{"compound": "Ce2 La1 Na3 S6", "space_group": "C2/m", "method": "r²SCAN+rVV10", "electron density of states mass [m_e]": 1.6, "effective density of conduction states at 300 K [per cm³]": 5.1e+19, "distance to the next conduction band of its spin [eV]": 0.05, "distance to the conduction bottom of the other spin [eV]": 0.13, "hole mass [m_e]": 44, "hole density of states mass [m_e]": 14}
{"compound": "C1 Ca1 Co2 Si1", "space_group": "Cmcm", "method": "r2SCAN", "colour CIELAB (L*)": 77, "colour CIELAB (a*)": -3, "colour CIELAB (b*)": 3, "colour CIELAB (C*)": 4}